Simulation summary

| compound | space group | case | functional | remark | result |
|---|---|---|---|---|---|
| cubic PuCo2 | No. 227 | - | DFT (PBEsol) | doubtful | lowest zone-center optical phonon frequency (negative if imaginary) 94.81 cm⁻¹ |
| HgGaSe2 | I4/mcm | at 4 GPa | DFT (PBEsol) | - | theoretical bandgap 0.0 eV |
| orthorhombic Fe2Co3MnNi2 | No. 65 | - | DFT-LDA | not the ground state; doubtful | bulk modulus B 245 GPa |
| rhombohedral GaAl4N2P3 | No. 160 | +0.8% biaxial strain in the (10-10) plane | BEEF-vdW | - | theoretical bandgap 0.0 eV |
| cubic HfPdCdAl | No. 216 | - | DFT-LDA | - | formation energy -0.4 eV per atom |
| RbCdCl2Br | P4/mmm | on the lattice of CsCdCl2Br | r2SCAN meta-GGA | - | elastic stiffness constant C33 55.27 GPa; elastic stiffness constant C44 10.76 GPa; polycrystalline Poisson's ratio ν (Hill average) 0.297; aggregate compressional wave velocity VP 3.594 km/s; shear sound speed (polycrystalline) 1.929 km/s; Debye characteristic temperature from elastic data 204.7 K |
| orthorhombic BaCr2O5 | No. 59 | +1.5% uniaxial strain along [001] | DFT-LDA | - | largest local spin magnetic moment μ_spin 1.715 Bohr magnetons |
| Y3IrAl3SnGe | P-6 | - | HSE06 hybrid DFT | - | V/N 21 A^3/atom |